At the DFT-r2SCAN level, a single O2 molecule in an interstitial position in amorphous InGaZnO4 (charge -1, as a superoxide ion, with O bonded to In at 2.32 Å, In at 2.45 Å, and O bonded to In at 2.32 Å) (remark: a learned potential made the glass) shows a r(O–O) of 1.323 Å, a highest harmonic wavenumber of the defect with the host atoms frozen of 1163 1/cm and an average Bader charge of those O atoms of -0.38 e.